CsKPdH₂ in I4mm, #107 by r²SCAN -> quadrupole coupling size (K) 4.49 MHz, highest NQR line (K) 2.24 MHz
CaAl₂Si₂O₇(OH)₂·H₂O in Cmcm, #63 by r2SCAN shifted to the HSE06 gap -> onset of direct absorption at 1 per μm 7.54 eV, computed onset above band gap 0.35 eV, onset of direct absorption at 10 per μm 8.61 eV, direct absorption at 589 nm 0.00 per μm, efficiency of an ideal solar cell 0.5 μm thick by direct absorption 0.0 %
SrHf(AsO4)2 in C2/m by r²SCAN -> elastic constant (C11) 74.0 GPa, elastic constant (C12) 43.4 GPa, elastic constant (C13) 24.9 GPa, elastic constant (C22) 188 GPa, elastic constant (C23) 52.7 GPa, elastic constant (C33) 104 GPa
Li₄Co₃Sn₃Sb₂O₁₆ in Cm, #8 by r2SCAN+U -> nearest neighbours (Li–O) 1.80 Å, nearest neighbours (Sb–O) 1.93 Å, nearest neighbours (Sn–O) 1.97 Å, nearest neighbours (Co–O) 2.00 Å
TlSrSeBr in R3m, #160 by r2SCAN+rVV10 -> volume 33.8 Å³/atom
SrRu2Zn2B in P4/mmm by r²SCAN -> mean Bader charge (Sr) 1.38 e, mean Bader charge (Ru) -0.40 e, mean Bader charge (Zn) -0.08 e, mean Bader charge (B) -0.41 e
MnBe₁₂ in I4/mmm, #139 by r²SCAN -> field gradient Vzz (Mn) -0.72 ×10²¹ V/m², field gradient's asymmetry (Mn) 0.00, quadrupole coupling size (Mn) 5.72 MHz, highest NQR line (Mn) 1.72 MHz
La₂YAl₂ in Immm, #71 by r²SCAN -> absorption of a small sphere in water (400 to 700 nm) 18 μm²/μm³, absorption of a small sphere in water (700 to 1350 nm) 5.1 μm²/μm³